Simulation summary

Q: What does r²SCAN give for Ga₂Co₂Se₂S₃ (C2)?
A: The calculated Eg^dir is 1.36 eV.

Experiment gives Tl3TaS4 (I-43m) an optical gap of 2.6 eV (optical transmittance edge).
Task: estimate the HSE result for the thallium tantalum sulfide Tl₃TaS₄ (Pmn2₁).
Answer: calculated Eg^dir 2.83 eV

Task: estimate the r²SCAN result for the potassium gold hydride KAu₂H₇ (C2).
Answer: calculated Eg^dir 3.51 eV

Q: What does HSE give for CsK2H3 (Immm)?
A: The calculated Eg^dir is 3.88 eV.

Q: What does HSEsol give for vacancy-ordered double perovskite SnRb₂Br₆?
A: The calculated Eg^dir is 2.37 eV, the bandgap calculated with spin–orbit coupling (SOC) is 2.26 eV, the density is 4.24 g/cc and the signed distance to the hull of all other phases (positive above) is -79 meV per atom.

Task: estimate the HSEsol result for Zr₃Te₂S₂Cl₄ (P2).
Answer: calculated Eg^dir 0.74 eV, density 3.89 g/cc and signed distance to the hull of all other phases (positive above) 40 meV per atom

Task: estimate the HSE06+D3 result for Fe₂MnO₂F₄ (P4₂/mnm).
Answer: calculated Eg^dir 2.36 eV and density 4.45 g/cc

Q: What does HSE give for Ga₂BO₃F₃ (P321)?
A: The calculated Eg^dir is 6.70 eV.

Q: What does HSEsol give for Cs4RbBr5 (Immm)?
A: The calculated Eg^dir is 5.43 eV, the density is 3.72 g/cc and the signed distance to the hull of all other phases (positive above) is 3 meV per atom.

Q: What does HSE give for Sr₉P₅N₁₂ (C2/m)?
A: The calculated Eg^dir is 1.46 eV, the density is 4.45 g/cc and the signed distance to the hull of all other phases (positive above) is 52 meV per atom.

Q: What does HSEsol give for the yttrium scandium chloride YScCl₃ (C2/m)?
A: The calculated Eg^dir is 1.12 eV and the density is 3.42 g/cc.

Experimentally, Zn0.8Fe0.2O (alloy, P63mc) has an optical gap of 2.75 eV (20% Fe-doped ZnO, sol-gel).
Task: estimate the r²SCAN+U result for the zinc iron oxide Zn₄FeO₅ (Aem2).
Answer: calculated Eg^dir 0.28 eV